Calculated properties

Formula; Case; Method; Remark; Mean length of the N-Si bonds to the surface [Å]; Mean Bader charge of a molecule's largest adsorbed fragment [e]; Change in the cell's dipole moment from the uninhibited surface (positive if its positive end points outward) [e Å]
(101) face of α-cristobalite (SiO2) bearing 4.9 chlorine atoms per square nanometer; inhibitor layer of aniline (bound by aniline + Cl* → C6H6N* + HCl), lateral cell area 1.63 nm², 0.6 molecules per square nanometre; r2SCAN+rVV10; this layer may not form; 1.69; -0.79; 0.12